Calculated properties

Formula, System, Method, Remark, Vibrational frequency in the harmonic approximation [1/cm]
α-cristobalite SiO2(101) slab bearing 4.9 single silanols (≡Si-OH) per square nanometer of surface, "band of the O-H stretch of OH bonded to Si (one mode per cell) at the reacting site after the step O-SiMe3* + MoO2Cl2 → O-MoO2Cl* + SiMe3Cl (earlier: SiMe3(NMe2) binds at O-H and loses NMe2 as HNMe2), 1.6 nm² cell", DFT (PBEsol), such values missed their lab check in r2SCAN+rVV10; the product may have lower forms, 3740